Simulation summary

formula	space group	system	method	bulk modulus [GPa]
hafnium zirconium boride HfZrB4	P6/mmm	1/1 superlattice	PBEsol	256